First-principles data

NaSrPbLaTi4O12 [P-42m] / PBEsol+U (remark: doubtful: it includes the strain energy of another functional's geometry) / formation energy referenced to the P$\bar{4}$2m phases of NaSr$_{2}$LaTi$_{4}$O$_{12}$ and NaPb$_{2}$LaTi$_{4}$O$_{12}$: 1.859 meV atom⁻¹